Simulation summary

r2SCAN molecular dynamics gives the recoil ejection of HfCl from the surface of aminated monoclinic HfO2(001), with 3.8 bridging NH2 and 3.8 bridging OH per nm², then modified (NH2 replaced by Cl: 3.8 per nm²) (E_kick = 14.53 eV away from the surface along its normal, on HfCl as a whole incl. bridging ligands, single run, 5 Hf-O and 1 Cl-Hf anchoring bonds, Hf 2.26 Å below the topmost atom, 1.06 nm² cell, 0 K, fragment tracked as kicked atoms with attached ligands, dissociated ones removed) (remark: may be off, as the trajectory didn't conserve energy well) a surface-normal kinetic energy of the escaping fragment at 14.8 fs of 12.66 eV, a surface-normal kinetic energy of the escaping fragment at 31.3 fs of 9.54 eV, a surface-normal kinetic energy of the escaping fragment at 49.3 fs of 6.76 eV, a surface-normal kinetic energy of the escaping fragment at 71.8 fs of 4.41 eV, a surface-normal kinetic energy of the escaping fragment at 98.8 fs of 2.94 eV and a surface-normal kinetic energy of the escaping fragment at 132.25 fs of 2.21 eV.